Relaxed structures from a DFT study of an N vacancy near the interface of Si3N4 on the polar faces of Al0.25Ga0.75N

They can include metastable forms and reference structures, such as a clean host or a free molecule. Learned potentials proposed many of the starting structures, and made any amorphous part.

A periodic cell (Al40Ga110H42N291Si100, net moment 1 μB), relaxed in HSE06:
583
Lattice="11.0371 11.4701 0 -11.9201 11.4701 0 -0.3003 -0.2072 23.7841" pbc="T T T"
H -4.205 10.326 0.02
H 7.246 10.327 0.036
N -1.718 12.658 0.458
N 9.772 12.655 0.525
N -0.418 18.086 0.507
N 0.012 6.591 0.592
N -2.763 15.866 0.648
N -2.319 4.394 0.7
N 2.119 8.885 0.843
N -0.916 9.666 0.827
N -7.159 11.041 0.797
N 4.323 11.093 0.787
N -4.935 13.441 0.81
N 6.556 13.448 0.81
N 3.383 14.2 0.824
N 0.301 14.985 0.809
N -5.832 16.498 0.762
N 5.645 16.504 0.774
N -1.355 21.14 0.835
N 0.739 3.487 0.897
N -3.178 7.369 0.929
N -6.237 8.032 0.923
N 5.238 8.038 0.904
N 1.198 11.88 0.946
N -8.094 14.154 0.877
N -3.618 18.834 0.917
N 1.679 20.359 0.852
N 3.091 5.786 0.968
N -4.007 10.415 1.005
N 7.469 10.415 1.016
N -10.276 11.867 0.985
N 2.652 17.276 0.958
Ga -3.179 13.956 1.227
Al -2.226 10.962 1.31
Al 9.253 10.955 1.332
Al -0.039 13.142 1.339
Ga 8.309 13.957 1.262
Ga -1.783 19.317 1.326
Al 0.412 1.649 1.406
Ga -0.542 4.845 1.431
Ga 1.78 7.033 1.381
Ga -1.348 7.849 1.355
Al 0.837 10.183 1.415
Ga -5.377 11.737 1.438
Ga 6.108 11.749 1.449
Ga 2.92 12.377 1.423
Ga -6.235 14.655 1.401
Ga 5.245 14.664 1.389
Ga 2.124 15.566 1.448
Ga -0.983 16.329 1.368
Ga -4.088 17.034 1.434
Ga 1.331 18.511 1.36
Al 0.397 21.643 1.438
Ga 2.575 4.074 1.478
Ga -3.65 5.573 1.453
Al 4.757 6.261 1.45
Ga -4.494 8.629 1.546
Ga 6.986 8.622 1.54
Ga -7.582 9.306 1.516
Ga 3.898 9.332 1.479
Ga -8.549 12.331 1.466
Al 4.314 17.735 1.46
N -2.252 10.935 3.23
N 9.228 10.928 3.244
N -3.129 13.983 3.245
N 0.365 1.741 3.308
N -0.518 4.835 3.335
N -1.38 7.839 3.307
N 0.859 10.074 3.322
N -0.087 13.225 3.258
N 8.352 13.981 3.265
N -0.963 16.312 3.287
N -1.82 19.304 3.288
N 0.421 21.535 3.343
N 2.576 4.047 3.421
N -3.655 5.546 3.374
N 4.825 6.325 3.37
N 1.73 7.106 3.374
N 6.947 8.607 3.447
N -7.583 9.313 3.437
N 3.896 9.32 3.406
N -5.391 11.672 3.383
N 6.088 11.675 3.385
N -8.421 12.412 3.406
N 3.049 12.429 3.37
N -6.257 14.789 3.362
N 5.217 14.793 3.35
N 2.124 15.525 3.396
N -4.095 17.012 3.359
N 4.379 17.798 3.378
N 1.284 18.578 3.363
N -4.533 8.613 3.455
Al 3.042 5.823 3.921
Ga -0.934 9.649 3.928
Ga -10.227 11.903 3.937
Ga 1.242 11.918 3.901
Ga -1.824 12.712 3.934
Ga 9.656 12.705 3.949
Ga -4.92 13.483 3.93
Ga 6.555 13.488 3.926
Ga -2.719 15.752 3.944
Al 2.592 17.299 3.914
Ga -1.372 21.106 3.933
Ga 0.805 3.512 3.98
Ga -2.282 4.284 3.96
Ga -0.036 6.603 3.997
Ga -3.154 7.342 3.983
Al -6.263 8.076 4.022
Al 5.213 8.076 4.003
Al 2.137 8.851 3.987
Ga -4.023 10.433 3.974
Ga 7.455 10.427 3.966
Ga 4.338 11.144 4.02
Ga -8.012 14.218 3.997
Ga 3.456 14.229 3.975
Ga 0.353 14.989 3.953
Al -5.83 16.523 3.972
Al 5.643 16.527 3.973
Ga -0.479 18.069 3.984
Ga -3.589 18.804 3.97
Al 1.696 20.313 4.004
Ga -7.127 11.134 4.051
N 3.003 5.841 5.846
N 2.554 17.316 5.842
N -1.376 1.229 5.895
N 0.78 3.543 5.929
N -2.229 4.302 5.903
N -5.373 5.048 5.855
N -0.033 6.558 5.944
N -3.147 7.363 5.915
N -6.284 8.132 5.899
N 5.195 8.129 5.881
N -9.31 8.849 5.904
N 2.162 8.852 5.887
N -0.946 9.656 5.876
N -4.054 10.458 5.926
N 7.428 10.455 5.915
N -10.217 11.928 5.905
N 1.248 11.936 5.875
N -1.825 12.701 5.889
N -4.929 13.432 5.907
N 6.546 13.436 5.893
N -8.018 14.22 5.939
N 3.449 14.226 5.916
N 0.327 15.017 5.91
N -2.669 15.773 5.898
N -5.808 16.514 5.858
N -0.473 18.026 5.937
N -3.581 18.827 5.906
N -1.378 21.116 5.881
N -7.103 11.129 5.999
N 4.365 11.132 5.968
Ga -2.714 2.5 6.503
Ga 2.575 4.05 6.524
Al -0.497 4.797 6.52
Ga -3.606 5.56 6.496
Ga -6.708 6.323 6.51
Ga 4.778 6.32 6.505
Al 1.723 7.091 6.479
Ga -1.369 7.878 6.523
Ga -4.502 8.649 6.51
Ga 6.981 8.642 6.485
Al -7.581 9.366 6.531
Al 3.895 9.366 6.5
Ga 0.829 10.151 6.53
Ga -2.268 10.922 6.544
Ga 9.222 10.918 6.529
Al -5.368 11.688 6.541
Al 6.106 11.687 6.503
Ga 3.007 12.439 6.54
Ga -0.059 13.212 6.548
Ga -3.157 13.973 6.516
Ga -6.247 14.733 6.541
Ga 5.222 14.735 6.516
Ga 2.121 15.526 6.51
Al -0.94 16.273 6.522
Ga -4.045 17.03 6.499
Al 1.279 18.564 6.49
Ga -1.805 19.341 6.53
Ga 0.392 1.738 6.559
Ga -10.641 10.143 6.55
Ga -8.459 12.436 6.576
N -2.715 2.506 8.437
N -0.49 4.781 8.412
N -3.649 5.557 8.428
N 1.726 7.089 8.366
N 6.956 8.632 8.428
N -7.552 9.338 8.421
N 3.927 9.332 8.387
N -5.377 11.699 8.447
N 6.099 11.696 8.401
N -0.932 16.269 8.421
N -4.091 17.036 8.44
N 1.283 18.572 8.38
N 0.429 1.708 8.525
N 2.621 4.011 8.482
N -6.655 6.325 8.467
N 4.835 6.322 8.463
N -1.379 7.918 8.46
N -4.531 8.636 8.453
N -10.622 10.195 8.518
N 0.842 10.198 8.5
N -2.268 10.925 8.497
N 9.233 10.925 8.473
N -8.486 12.48 8.537
N 2.979 12.478 8.499
N -0.026 13.179 8.521
N -3.159 13.986 8.461
N -6.282 14.768 8.502
N 5.184 14.767 8.469
N 2.163 15.487 8.47
N -1.812 19.385 8.473
Ga -2.282 4.309 9.028
Al -5.373 5.044 9.035
Ga -0.052 6.597 8.99
Ga -3.166 7.362 9.013
Al -6.253 8.097 9.029
Al 5.232 8.097 8.995
Ga 7.445 10.425 9.025
Ga 4.313 11.143 9.015
Ga 6.541 13.484 9.047
Ga -2.722 15.793 9.038
Ga -0.478 18.079 9.029
Ga -3.601 18.84 9.014
Ga -1.38 1.248 9.092
Ga 0.854 3.523 9.131
Ga 3.035 5.817 9.076
Ga -9.319 8.862 9.111
Ga 2.151 8.859 9.065
Ga -4.051 10.417 9.095
Ga -7.16 11.142 9.079
Al 1.276 11.93 9.147
Ga -1.832 12.716 9.112
Ga -4.934 13.483 9.104
Al -8.014 14.238 9.117
Al 3.451 14.236 9.077
Ga 0.398 14.994 9.128
Al -5.81 16.517 9.063
Ga 2.579 17.292 9.084
Ga -0.922 9.696 9.178
Al -10.194 11.93 9.167
Ga -1.348 21.17 9.178
N -5.353 5.017 10.922
N -0.049 6.625 10.901
N -3.139 7.379 10.919
N -6.263 8.093 10.914
N 5.239 8.109 10.882
N -3.578 18.883 10.938
N -1.393 1.317 11.031
N -2.292 4.301 10.955
N 2.988 5.854 11.02
N 2.178 8.802 11.019
N 7.468 10.444 10.973
N -7.203 11.059 11.023
N 4.282 11.062 10.952
N 6.594 13.472 11.003
N 3.454 14.245 10.972
N -8.005 14.254 11.019
N -2.732 15.817 10.967
N -5.79 16.502 10.966
N 2.52 17.323 11.03
N -0.462 18.127 10.955
N 0.839 3.512 11.128
N -9.293 8.815 11.078
N -4.048 10.424 11.062
N -10.225 11.932 11.083
N 1.254 11.929 11.069
N -1.85 12.784 11.058
N -4.875 13.478 11.075
N 0.371 14.98 11.128
N -0.926 9.753 11.195
N -1.341 21.235 11.188
Ga -0.518 4.857 11.518
Ga -6.696 6.28 11.548
Ga 6.992 8.653 11.487
Al 3.93 9.285 11.526
Ga 6.048 11.665 11.484
Ga -0.954 16.354 11.54
Al 0.369 1.725 11.64
Al -2.703 2.567 11.569
Ga -3.62 5.618 11.58
Ga 4.792 6.323 11.572
Al 1.641 7.056 11.574
Ga -1.383 7.892 11.594
Ga -4.49 8.598 11.564
Al -7.545 9.273 11.601
Ga -5.449 11.663 11.61
Al -0.079 13.185 11.641
Al -3.128 14.077 11.594
Ga -6.245 14.725 11.648
Ga 5.226 14.717 11.579
Ga -4.062 17.129 11.598
Ga -1.811 19.396 11.609
Ga 9.174 11.047 11.714
Ga 3.05 12.442 11.663
Ga -8.444 12.451 11.722
Al 1.229 18.554 11.678
Ga 2.622 4.083 11.803
Ga 0.942 10.112 11.82
Ga -2.341 11.038 11.752
Ga 2.163 15.536 11.765
Ga -10.518 10.134 11.866
H 0.249 1.523 13.218
H 3.381 12.553 13.233
H -0.179 12.965 13.22
N 5.867 11.492 13.34
H -8.273 12.611 13.295
N -2.619 2.858 13.397
N -0.719 5.136 13.443
N -6.47 6.1 13.444
N 1.329 7.082 13.416
N -4.493 8.252 13.443
N 4.035 8.762 13.427
N -5.791 11.592 13.449
N -2.975 14.48 13.398
N -3.419 5.726 13.5
N 5.054 6.238 13.468
N -1.499 7.765 13.48
N -7.408 8.692 13.55
N 7.03 8.676 13.483
N -1.152 16.727 13.461
N -3.859 17.379 13.526
N -1.913 19.366 13.509
N 5.171 14.607 13.644
N 2.516 15.748 13.636
N 0.946 18.65 13.551
N 2.987 4.348 13.68
N 1.561 9.776 13.719
N 8.6 11.359 13.727
N -9.874 9.858 13.815
N -2.869 11.507 13.81
N -6.318 14.692 13.787
Si -2.367 4.493 13.928
H -0.042 4.481 13.862
H -7.201 9.62 13.949
H 4.091 9.681 13.887
H 6.133 14.896 13.857
H -0.5 16.05 13.891
Si -2.798 16.121 13.95
Si -3.089 7.375 14.007
Si -5.985 7.606 14.033
H -5.34 14.942 13.974
Si -0.239 6.781 14.099
Si 2.361 8.25 14.1
Si 7.046 10.475 14.064
Si -0.662 18.357 14.127
Si -3.499 19.017 14.066
Si 5.402 7.761 14.175
Si 4.118 16.107 14.189
Si -7.339 16.232 14.227
H 0.525 2.656 14.333
H 9.365 10.928 14.293
Si 5.304 12.82 14.323
H 0.014 14.124 14.27
Si 1.951 19.834 14.311
H -2.134 11.008 14.356
Si -4.492 11.249 14.502
Si -6.235 12.909 14.513
Si 8.362 13.061 14.565
Si -3.025 13.236 14.58
N 0.587 3.404 15.031
N 0.112 14.877 14.961
Si 0.96 10.536 15.064
Si -10.52 10.641 15.123
Si 1.727 15.388 15.1
Si 2.193 3.994 15.167
N -4.593 12.908 15.191
N 6.796 13.006 15.302
N 1.197 12.201 15.376
N -10.326 12.313 15.401
N -0.72 10.607 15.542
N -1.19 22.149 15.525
N -2.279 4.296 15.6
N -2.717 15.782 15.6
N -1.364 1.809 15.716
N -5.777 7.668 15.742
N 2.899 7.771 15.675
N -3.003 7.86 15.708
N 4.418 12.093 15.672
N 2.897 14.229 15.691
N -3.483 19.432 15.745
N 5.631 7.866 15.793
N -4.881 10.204 15.769
N 6.853 10.371 15.756
N -7.214 12.032 15.787
N -1.738 13.278 15.763
N -8.558 14.337 15.806
N -0.382 6.765 15.864
N 4.263 16.305 15.926
N -0.861 18.283 15.871
Si -0.862 3.442 16.007
N 4.618 5.067 15.956
N -8.662 8.053 15.997
Si -1.282 14.919 16.001
Si -0.051 0.832 16.127
Si -0.448 12.223 16.139
Si 2.718 12.627 16.086
H -2.382 5.127 16.165
Si -8.837 12.738 16.175
N 1.489 16.742 16.229
N 1.961 5.329 16.257
Si -4.43 8.611 16.271
Si 6.942 8.715 16.328
H -2.87 16.534 16.259
Si 6.134 11.832 16.409
Si 3.415 6.286 16.462
N 1.424 9.798 16.612
Si -1.649 7.587 16.74
Si -7.096 7.945 16.729
Si 3.04 9.199 16.679
N -10.168 10.034 16.754
Si -6.199 10.895 16.761
Si 4.062 14.817 16.807
Si -2.153 19.089 16.76
Si -7.52 15.076 16.947
Si 0.504 5.739 17.044
H -5.609 13.727 16.966
Si 2.986 16.878 17.033
Si 0.028 17.234 16.987
Si -0.179 10.11 17.139
Si -0.782 21.686 17.146
H 6.19 14.259 17.336
Si -8.952 9.167 17.448
N -7.225 9.596 17.35
N -0.866 15.698 17.44
N -0.422 4.187 17.465
N 5.273 13.884 17.571
N -6.336 13.986 17.635
H -4.693 6.102 17.664
H -5.184 17.579 17.689
N -1.097 8.892 17.792
N -9.277 12.77 17.828
N 2.369 12.792 17.769
N -1.588 20.399 17.797
N -0.097 0.342 17.858
N -2.087 6.43 17.925
N -0.446 11.727 17.858
N -2.584 17.919 17.94
N 3.61 18.184 17.928
N -4.387 8.798 17.987
N 7.166 8.96 18.006
N -5.086 11.626 18.017
N 3.034 15.487 18.033
N 6.705 11.859 18.082
H -9.913 12.04 18.111
N 3.35 3.987 18.241
N 3.769 6.623 18.152
H 2.032 11.975 18.257
H -3.14 13.543 18.43
N 0.121 18.205 18.436
N 0.589 6.694 18.518
Si -3.566 6.002 18.606
Si 3.595 8.248 18.689
Si -4.092 10.388 18.719
H 8.276 13.506 18.673
Si -4.072 17.5 18.655
Si 7.518 10.491 18.751
Si 2.248 14.192 18.771
Si -1.478 3.866 18.869
N -2.246 13.654 18.902
Si -9.296 14.084 18.897
Si -1.893 15.353 18.864
N -1.82 2.19 19.017
Si -6.05 12.75 18.987
Si 5.558 12.853 19.019
N -3.195 4.412 19.127
Si -0.944 6.474 19.228
N -9.364 8.82 19.18
Si -1.493 12.136 19.225
N -3.626 15.912 19.178
Si -1.4 17.97 19.214
Si -1.025 0.707 19.31
Si 3.802 5.274 19.256
N -2.461 10.668 19.31
N 9.103 10.702 19.387
Si -4.961 8.138 19.543
Si 6.531 8.326 19.484
Si -1.322 9.276 19.484
Si -1.772 20.758 19.496
Si 3.815 17.775 19.649
N 2.191 8.573 19.656
N 4.865 8.527 19.756
N -6.951 11.376 19.806
N 4.616 11.556 19.76
N 0.824 14.474 19.756
Si 1.132 18.714 19.769
N 1.197 2.875 19.868
N -1.033 16.428 19.908
N -0.66 4.917 19.951
Si 1.522 7.044 20.004
N -6.593 16.159 19.999
N 4.958 16.42 20.023
N -3.978 6.856 20.076
N -6.572 7.943 20.091
N -8.16 13.69 20.101
N 3.298 13.828 20.054
N 2.105 17.324 20.094
N -4.547 18.432 20.082
N 2.356 5.535 20.232
N -1.573 7.754 20.177
N -4.812 9.762 20.159
N 6.786 9.926 20.199
N 5.934 14.032 20.242
Si -4.875 15.455 20.247
N -2.07 19.235 20.155
Si -4.408 4.133 20.297
N -5.484 13.825 20.273
Si -9.748 10.006 20.444
N -9.792 11.721 20.407
N 1.737 11.754 20.354
Si 0.65 16.101 20.423
Si 0.951 4.48 20.52
N 0.01 9.852 20.49
N -0.445 21.297 20.486
Si -6.674 9.732 20.643
Si 1.766 10.009 20.564
Si 4.947 10.042 20.638
Si 4.416 14.892 20.623
Si -8.161 12.104 20.707
Si 3.353 12.236 20.675
Si -6.987 14.642 20.736
H -0.35 10.704 20.936
Si 0.71 13.056 20.868
Si 1.129 1.511 20.993
N -0.909 12.396 20.966
H -0.81 22.104 21.007
N -0.473 0.877 21.081
Si -2.789 7.359 21.318
Si -3.28 18.861 21.305
H -0.306 19.675 21.338
N 0.225 18.805 21.378
N 0.636 7.254 21.546
H 0.16 8.152 21.459
N -8.312 9.859 21.526
N 3.261 10.053 21.551
Si -4.199 10.074 21.765
Si 7.355 10.148 21.81
N -4.152 4.351 22.039
N -3.526 11.722 21.998
N -4.612 15.777 21.988
N 7.973 11.781 22.078
N 0.299 16.28 22.142
N 0.655 4.742 22.233
N -3.276 8.721 22.178
N 8.217 8.751 22.207
H -4.344 12.3 22.211
N -2.421 17.488 22.183
N -1.982 6.007 22.25
H 5.39 6.088 22.344
N -5.927 10.124 22.254
N 5.627 10.284 22.271
N 3.691 12.491 22.343
Si -2.1 12.706 22.347
N 4.046 15.186 22.278
Si -1.643 1.239 22.429
N -1.402 2.992 22.435
H -5.998 6.185 22.414
H 7.168 12.299 22.444
N -7.86 12.35 22.38
N 1.227 13.77 22.363
N -1.833 14.485 22.356
N -7.376 15.016 22.352
N 1.661 2.251 22.461
Si -0.644 17.689 22.462
Si -0.242 6.163 22.578
Si -2.549 4.38 22.711
Si -2.995 15.857 22.651
Si -7.404 10.778 22.834
Si 4.123 10.916 22.835
Si -6.175 16.197 22.793
Si 5.313 16.258 22.806
Si -8.511 13.822 22.947
Si 2.978 13.931 22.882
Si -0.088 14.803 22.866
Si 0.333 3.28 22.967
H 1.88 8.651 23.608
H -1.271 9.432 23.589
H 1.452 20.151 23.616
H -1.7 20.92 23.597
H -3.522 7.32 23.703
H -6.511 7.878 23.688
H 4.967 7.867 23.669
H -3.964 18.793 23.692
